First-principles data

Task: estimate the HSE06 ΔSCF on r²SCAN geometries result for amorphous InGaZnO₄ quenched at 3 K/ps (defect-free, quenched sample 8) (remark: such values missed their lab check; a learned potential made the glass).
Answer: change in the mean O 1s − In 3d binding energy difference relative to crystalline In₂O₃ -0.03 eV, change in the site-averaged binding-energy spacing ΔEB(O 1s − Ga 2p) on going from crystalline β-Ga₂O₃ to the sample -0.28 eV and change in the mean O 1s − Zn 2p binding energy difference relative to crystalline ZnO -0.41 eV